First-principles data

Zn2SnTe3 (P3m1), on the lattice of Zn2GeTe3
functional: HSE06@PBE
calculated smallest direct gap: 1.466 eV

Al3Cu2AgO6 (No. 12), -1% equibiaxial strain in (001)
functional: GGA-PBEsol
calculated smallest direct gap: 2.205 eV

SnZrPb2O6 (No. 38)
functional: GGA-PBEsol
calculated smallest direct gap: 2.273 eV

Ga2In4Se5S, 2D slab
functional: PBE0@PBE
calculated smallest direct gap: 3.320 eV